Computed values

crystal; method; remark; result
the gas-phase reaction AlMe2(tBu) → AlHMe2 + Me2C=CH2; transition-state theory on PBE0-D3(BJ); not checked against measurements; "log10 of the high-pressure rate constant in s⁻¹ (200 °C) -1.1; log10 of the high-pressure rate constant in s⁻¹ (300 °C) 1.3"
gas-phase reaction HfEt(OMe)3 → HfH(OMe)3 + C2H4; transition-state theory on CCSD(T)//PBE0-D3(BJ); not checked against measurements; "log10 of the high-pressure rate constant in s⁻¹ (300 °C) -1.5; log10 of the high-pressure rate constant in s⁻¹ (400 °C) 0.6"